[r2SCAN] Au₃Cu₅Sn₈ (P3̄m1), neutral gold-on-tin antisite (AuSn) (site 4 of 4), 48-atom cell: average outward movement of the atoms coordinating the defect site = -0.006 Å, largest displacement of a host atom = 0.086 Å
[r2SCAN] AgGa₂Pd₂Sc (P3̄m1), neutral palladium-on-gallium antisite (PdGa), 36-atom cell: average outward movement of the atoms coordinating the defect site = -0.021 Å, largest displacement of a host atom = 0.270 Å